Computed values

| crystal | space group | theory | result |
|---|---|---|---|
| trigonal ZrSeS | P3m1 | HSE | high-frequency relative permittivity 8.53; n 2.92; Δn 0.890; reflectivity below the band gap 0.240; electronic dipole polarizability 12.4 Å³ per formula unit |
| monoclinic SbAsO$_{4}$ | P2$_{1}$/m | r²SCAN and r²SCAN+rVV10 | high-frequency relative permittivity 3.91; ε$_{0}$ − ε$_{∞}$ 12.6; n 1.98; Δn 0.253; reflectivity below the band gap 0.108; electronic dipole polarizability 10.3 Å³ per formula unit |